DFT results

| Formula | Symmetry | Case | Theory | Remark | Defect formation energy [eV] |
|---|---|---|---|---|---|
| Sr2CaGa2Ge2 | Immm | neutral Ca-on-Sr antisite, 35-atom cell, from the pure elements | DFT-r2SCAN | - | 0.0 |
| HfPdSi | P31m | neutral Pd-on-Si antisite (next to 3 Hf and 6 Pd), 27-atom cell, from the pure elements | MACE-MPA-0 (machine-learned potential) | - | 0.6 |
| V4AuC2S | P-6m2 | neutral vacancy on the S sublattice, 32-atom cell, from the pure elements | vdW-DF-cx | doubtful: it includes the strain energy of another functional's geometry | 2.8 |
| SbGaTe3 | P-1 | neutral Te vacancy (site 1 of 3), 30-atom cell, from the pure elements | HSE06+D3(BJ) | doubtful: it includes the strain energy of another functional's geometry | 1.8 |
| ordered LaNi2In0.5Ga1.5 | P-4m2 | neutral Ga-on-Ni antisite (site 2 of 3), 30-atom cell, from the pure elements | MS1 | doubtful: it includes the strain energy of another functional's geometry | -0.2 |
| InGaPAs | R3m | neutral P vacancy (site 2 of 4), 48-atom cell, from the pure elements | PET-OMat-S (machine-learned potential) | - | 2.0 |
| Sc4Ga2CN | P-3m1 | neutral Ga-on-Sc antisite (next to 3 N), 32-atom cell, from the pure elements | DFT-PBEsol | - | 2.6 |
| YCu11Zn | P-1 | neutral vacancy on the Cu sublattice (next to 8 Cu and 2 Zn), 26-atom cell, from the pure elements | DFT-PBEsol | - | 1.1 |
| InNiGe | F-43m | neutral Ni-on-Ge antisite, 24-atom cell, from the pure elements | r2SCAN+rVV10 | doubtful | 1.0 |
| SnGeSe2 | Cm | neutral Se vacancy (site 3 of 8), 48-atom cell, from the pure elements | DFT (LDA) | doubtful: it includes the strain energy of another functional's geometry | 2.4 |
| Hf2Co12Si7 | P-6 | neutral vacancy on the Co sublattice (11-fold site), 42-atom cell, from the pure elements | DFT-PBEsol | doubtful | 1.3 |
| Ge11Si | P-4m2 | neutral vacancy on the Ge sublattice (site 5 of 6), 48-atom cell, Ge-rich | DFT (LDA) | doubtful: it includes the strain energy of another functional's geometry | 2.5 |
| Ba2UCu2S5 | C2/m | neutral Cu-on-S antisite (site 1 of 3), 30-atom cell, from the pure elements | DFT-r2SCAN | doubtful: it includes the strain energy of another functional's geometry | 4.4 |
| MnFe4Co | P3m1 | neutral Mn-on-Fe antisite (next to 3 Co, 6 Fe and 3 Mn), 54-atom cell, from the pure elements | r2SCAN+rVV10 | - | -0.3 |
| K3NiO2 | P41212 | neutral interstitial H, 24-atom cell, from the pure elements | DFT-PBEsol | - | 0.3 |
| Y2AgGa9 | P4/mmm | neutral Ga vacancy (site 1 of 4), 24-atom cell, from the pure elements | DFT (LDA) | doubtful: it includes the strain energy of another functional's geometry | 0.6 |